First-principles data

Pd3Ag2 (No. 123), +2% isotropic strain within the (001) plane
functional: PET-OMat-S (machine-learned potential)
energy relative to the unstrained cell: 3.412 meV/atom
mean in-plane stress, positive in tension: 1.466 GPa

indium(II) selenide (InSe) (No. 12), uniaxial [100] strain of -1%
functional: r²SCAN+D3(BJ)
remark: doubtful: it relaxed to a cell whose proportions differ from the given one's by over 8%
energy relative to the unstrained cell: 0.611 meV/atom
uniaxial stress, positive in tension: -0.739 GPa

La3NbO7 (Cmcm), +2.4% shear strain between [001] and [100]
functional: SevenNet-l3i5 (machine-learned potential)
energy relative to the unstrained cell: 2.131 meV/atom
shear stress: 1.858 GPa

Al5GaN5As (No. 1), +2.4% isotropic strain within the (001) plane
functional: PBEsol
energy relative to the unstrained cell: 11.58 meV/atom
mean in-plane stress, positive in tension: 6.191 GPa